Computed values

Task: estimate the CCSD(T)//ωB97X-D3(BJ) result for the gas-phase dissociative electron attachment e⁻ + AlMe2(OPh) → AlMe(OPh)⁻ + CH3 (remark: not checked against measurements).
Answer: thermochemical threshold energy at 0 K 2.03 eV

Q: What does ωB97X-D3(BJ) give for the transition state of the gas-phase ligand exchange TaH3Cp2 + SiH3N(CH3)2 → TaH2(N(CH3)2)Cp2 + SiH4 (singlet path)?
A: The magnitude of the imaginary frequency is 263 cm-1, the Ta-Si distance (additional bond between the two reactants) is 3.16 Å, the Ta-Si Mayer bond order (additional bond between the two reactants) is 0.14 and the total Hirshfeld charge on the first reactant's atoms is 0.31 e.

Q: What does optB88-vdW//rev-vdW-DF2 give for the surface reaction CH3CHCHC* → CH2CHCHC* + H* over η2-CuAl(001) (Al/Cu termination, b < c < a setting) (remark: the same calculation in rev-vdW-DF2 missed its lab check)?
A: The activation barrier from the adsorbed reactant is 1.00 eV.

Q: What does r2SCAN + T-matrix and Boltzmann transport give for rhodium replacing gallium (Rh(Ga)) in monoclinic gallium sesquioxide (octahedral Ga site, neutral, 1e20 defects/cm³) (remark: this method missed its lab check; the longest shear waves are probably too slow)?
A: The mean phonon-defect scattering rate from the force-constant change alone (1 THz) is 0.083 ns⁻¹.

Q: What does r²SCAN give for a Ga atom (bonded to 4 O; 3.89 Å from the defect) at an O vacancy holding one H (charge -1; as H on metal; the missing O was bonded to 1 Ga and 3 Zn; nearest metals Zn at 1.3 Å, Ga at 1.7 Å, Zn at 2.0 Å, Zn at 2.1 Å and Zn at 3.2 Å) in gallium zinc oxide (amorphous, 1 Ga per 2 Zn) (remark: such values missed their lab check; a learned potential made the glass; it may ionize in a larger cell; metals trap two of the electrons, and in HSE06 such forms are almost never as stable as charge +1; the sign means little, as η is near 1)?
A: The quadrupole coupling C_Q of ⁷¹Ga is -24.9 MHz and the field-gradient asymmetry η is 0.99.

Q: What does HSE06 ΔSCF on r2SCAN+rVV10 geometries give for a surface Hf atom (bonded to 4 O and 2 F, and to Cl of the adsorbate; 0.9 Å below the adsorbate-free surface's top heavy atom) beside reacted HCl (split into Cl (on Hf) and H (on O)) on (001) facet of monoclinic-phase HfO2, fluorinated to 7.6 bridging F per nm² (coverage 0.95 per nm²) (remark: its lab check passed, but had no case like this; one of several forms of this termination; the surface is metastable, as it has a lower form; its calibration, in a metal, may not carry over; other products may be lower; less sure for a transition metal in a compound)?
A: The core-level Hf 4f7/2 binding energy (from the vacuum level of the adsorbate-free surface, calibrated to one measured line) is 23.10 eV.

Task: estimate the rev-vdW-DF2 on r2SCAN+rVV10 geometries result for the reaction Se-Se + HCl → Se-Cl + H-Se of one molecule with one Se-Se bond in amorphous As2Se3 (mean over 2 typical bonds) (remark: the same calculation in r2SCAN+rVV10 missed its lab check on reaction energies; a learned potential made the glass; many such bonds gave no path; includes a settling of the glass itself; at some sites it includes a settling of the glass itself).
Answer: reaction energy (from the free gas and the empty glass, negative if favourable) 0.57 eV

Q: What does RPBE-D3//r2SCAN+rVV10 give for OH adsorbed on GaN(10-10), with one NH2 on each top Ga and one H on each top N (coverage 1.01 per nm², reacted: its O on 1 Ga, H2N came loose from the slab, and in the surface 1 Ga-N bond opened) (remark: not checked against measurements; other products may be lower)?
A: The reactive adsorption energy from the gas (negative if exothermic) is -1.33 eV.